Computed values

Within DFT (r2SCAN), K2BaIrO4 (I-4m2) is found to have a net magnetization of 0.00 μB per atom. V5W4S (Cmcm, orthorhombic) was studied in DFT-PBEsol, where its net magnetization equals 0.00 μB per atom. HfW4Te8 (F-43m, cubic) was studied in r2SCAN+rVV10, where its net magnetization equals 0.00 μB per atom. Within r2SCAN+rVV10, Rb11Al10Si10 (I4/m) is found to have a net magnetization of 0.00 μB per atom. LaCu15Zn8BeGe7S32 (P1, triclinic) was studied in B3LYP, where its net magnetization equals 0.00 μB per atom. Within r2SCAN+rVV10, InP3 (R-3m) is found to have a net magnetization of 0.00 μB per atom. Within DFT (r2SCAN), Pt6PbSn (Fm-3m, cubic) is found to have a net magnetization of 0.00 μB per atom. Sr2AlSi2O6N (P-421m) was studied in DFT (r2SCAN), where its net magnetization equals 0.00 μB per atom. Within DFT (r2SCAN), HfOI2 (Immm) is found to have a net magnetization of 0.00 μB per atom. Mg4InSbTe4 (Imm2, orthorhombic) was studied in hybrid DFT (HSE06), where its net magnetization equals 0.00 μB per atom. Within DFT (r2SCAN), Ti13Ta4O4N15 (P-3m1) is found to have a net magnetization of 0.00 μB per atom. Within DFT (r2SCAN), Hf6AgC4S4 (P2/m) is found to have a net magnetization of 0.00 μB per atom. Within PBE0, Sr2HfZrO6 (R-3, rhombohedral) is found to have a net magnetization of 0.00 μB per atom. In2GaAs3 (Imm2, orthorhombic) was studied in DFT (r2SCAN), where its net magnetization equals 0.00 μB per atom. Co2P (Fm-3m) was studied in DFT (r2SCAN), where its net magnetization equals 0.00 μB per atom. Within hybrid DFT (HSE06), CdZn(NH2)F3 (Cmc21, orthorhombic) is found to have a net magnetization of 0.00 μB per atom. RhSiAsP (P21, monoclinic) was studied in DFT (r2SCAN), where its net magnetization equals 0.00 μB per atom. Cd3Sn (Pm-3m, cubic) was studied in DFT (r2SCAN), where its net magnetization equals 0.00 μB per atom. α-silver antimony sulfide (C2/c, monoclinic) was studied in r2SCAN+rVV10, where its net magnetization equals 0.00 μB per atom. Within DFT (r2SCAN), IrPt3Ge4 (P21/m, monoclinic) is found to have a net magnetization of 0.00 μB per atom. Hf2AsTe (P63/mmc, hexagonal) was studied in DFT (r2SCAN), where its net magnetization equals 0.00 μB per atom. Within DFT (r2SCAN), WMo2Fe3Ge3 (P3m1, trigonal) is found to have a net magnetization of 0.00 μB per atom. Within r2SCAN+rVV10, BeIn2S4 (Pc, monoclinic) is found to have a net magnetization of 0.00 μB per atom. Within DFT (r2SCAN), Ba3GeNb32O56 (Pm, monoclinic) is found to have a net magnetization of 0.00 μB per atom. Ca3CdTe4O16 (P2, monoclinic) was studied in DFT (r2SCAN), where its net magnetization equals 0.00 μB per atom. Within DFT (r2SCAN), SeS3 (P21, monoclinic) is found to have a net magnetization of 0.00 μB per atom. CsSc4GeS4 (R-3m, rhombohedral) was studied in DFT (r2SCAN), where its net magnetization equals 0.00 μB per atom. BaPtAs (P-6m2) was studied in DFT (r2SCAN), where its net magnetization equals 0.00 μB per atom. MnAlN2 (I-42d, tetragonal) was studied in DFT (r2SCAN) (remark: the magnetic order is undecided), where its net magnetization equals 0.00 μB per atom. LiAu7 (I4/mmm) was studied in DFT (r2SCAN), where its net magnetization equals 0.00 μB per atom. CsCuZrSe2S (Cmcm) was studied in DFT (r2SCAN), where its net magnetization equals 0.00 μB per atom. Within DFT (r2SCAN), SmAl4C3N (P-3m1, trigonal) (remark: 4f moments left out) is found to have a net magnetization of 0.00 μB per atom.